First-principles data

hexagonal NbN (#189) / r2SCAN meta-GGA / energy of formation -1.34 eV/atom; vs expt.: NbN (phase not stated): formation enthalpy -235.1 kJ/mol, or -1.218 eV/atom (298 K)
Mg2TiSnO6 (R3) / HSE06 hybrid DFT / calculated band gap 4.91 eV
orthorhombic Ba2ZnAlF9 (#62) / r2SCAN meta-GGA / net moment 0.00 μB/atom
orthorhombic Pb3TaF11 (#69) / HSE06 hybrid DFT / calculated band gap 5.45 eV
L12 AgAu3 (Pm-3m), (111) surface, slab: large / BEEF-vdW, on RPBE's structures / adsorption energy of COOH by BEEF-vdW 0.05 eV / adsorption energy of HCOO by BEEF-vdW -0.29 eV / adsorption energy of COOH less that of HCOO by BEEF-vdW 0.35 eV
orthorhombic Rh5AgSn2 (#65) / r2SCAN meta-GGA / volume 15.5 Å³/atom
monoclinic W3TeS5 (#8), pair: S Te / a learned potential / cost of the cheapest exchange of two atoms by a learned potential, in cells that it relaxed and DFT didn't -0.11 eV / height of the lowest other order in the smallest cells, or in any if it lies clearly below the crystal, by a learned potential, in cells that it relaxed and DFT didn't -1 meV per atom
hexagonal Mo2Ir2N (#194) / r2SCAN meta-GGA / bulk modulus 341 GPa
orthorhombic Hf6ReZn5(100) (#65) / DFT (PBEsol) / surface energy 2.06 J/m2
monoclinic YbTi8O6(105) (#12) / r2SCAN meta-GGA / work function 3.44 eV
2H-VSe2 / r2SCAN+D4 / barrier to sliding 1.28 meV/Å² / barrier to sliding, at the harder gap if there are two 1.28 meV/Å²
hexagonal TiP(20-21) (#194) / r2SCAN meta-GGA / surface energy 1.51 J/m2
BaMg3ZnTe5 (P213) / r2SCAN meta-GGA / energy of formation -1.11 eV/atom
Gd3Al5O12 garnet / PBEsol ΔSCF / Stokes shift of Ce³⁺ 0.29 eV
Cs2Ba4Sc20Hf2Ge6N17 (I4/mmm) / r2SCAN meta-GGA / energy of formation -1.60 eV/atom
monoclinic PdSiSe3 (#12) / r2SCAN+rVV10 / density 5.17 g/cm³ / energy above competing phases -1 meV/atom / cohesive energy 3.93 eV/atom